| Crystal | Symmetry | Case | Method | Remark | Result |
|---|---|---|---|---|---|
| Cd2La3YO8 | Amm2 | - | DFT (LDA) | - | calculated band-gap energy 0.4 eV |
| zirconium(IV) telluride (ZrTe2) | - | nanosheet | DFT-PBEsol | - | calculated band-gap energy 0.0 eV |
| RuZrSi | Pnma | - | PBEsol+DMFT | - | largest long-lived d-shell local moment in the paramagnetic state 0.030 Bohr magnetons; max. d-shell μ_inst 1.465 Bohr magnetons; quasiparticle mass enhancement 1.059 |
| Ru2PtCoSi5 | P3m1 | - | RPA@r2SCAN | - | ΔEf -0.2 eV per atom |
| Fe5RhNi2 | I4/mmm | on the lattice of Fe5RhPt2 | DFT-PBEsol | - | calculated band-gap energy 0.0 eV |
| Rh4Zn3Sb | I4/mmm | - | r2SCAN+SOC | - | density of electronic states g(E) within roughly 0.2 eV on either side of the Fermi level 0.198 states/eV per atom |
| TiAg2Se3 | Cmc2_1 | - | DFT-PBEsol | doubtful: the gap is so narrow that the bands may be inverted | effective mass of electrons 0.97 m_e |
| NaNCO | Cmcm | in the unit cell of AgNCO | GW (G₀W₀@r2SCAN) | - | calculated direct band gap 8.534 eV |